First-principles data

When L12 Pt3In (space group Pm-3m) is calculated with SG4, the lowest optical phonon at the zone centre (negative if imaginary) is 106.8 cm⁻¹.
When the Ba-Ir-Cu compound Ba₂IrCu (space group R3m, rhombohedral) (biaxially strained by -0.75% in the (0001) plane) is calculated with PET-OMAD-S (machine-learned potential), the lowest optical phonon at the zone centre (negative if imaginary) is 52.90 cm⁻¹.